{"formula": "ScMo3B4", "sg": "Pmm2", "xc": "r2SCAN meta-GGA", "density [g/cm^3]": 7.24, "cohesive energy E_c [eV/atom]": 6.31, "N(E_F) [per eV per atom]": 0.252}
{"formula": "trigonal NiCuAl3", "sg": "P3m1, trigonal", "xc": "GGA-PBEsol", "phonon-limited resistivity along the most conductive direction at room temperature [μΩ cm]": 4.44, "resistivity anisotropy ρ_max/ρ_min": 1.33, "electron-phonon resistivity at 77 K in the Ziman approximation [μΩ cm]": 0.47, "temperature coefficient of resistivity (TCR) due to electron-phonon scattering at room temperature [% per K]": 0.40, "Drude relaxation time at room temperature [fs]": 31.5, "Drude plasma frequency ω_p from PBEsol [eV]": 5.66}